DFT results

formula	space group	method	p-type doping limit above G0W0's valence-band top [eV]	n-type doping limit below G0W0's conduction-band bottom [eV]
Al2 Lu1 O6 Sc1	P2₁/m, No. 11	r²SCAN for the defects, against the other code's G0W0 band edges	1.44	1.89
cubic potassium tantalum oxide	-	r²SCAN for the defects, against the other code's G0W0 band edges	1.13	-1.12
Ruddlesden-Popper Ba₂ZrO₄	I4/mmm, No. 139	r²SCAN for the defects, against the other code's G0W0 band edges	1.26	-0.26
MgAl2O4	P3m1	r²SCAN for the defects, against the other code's G0W0 band edges	3.57	2.76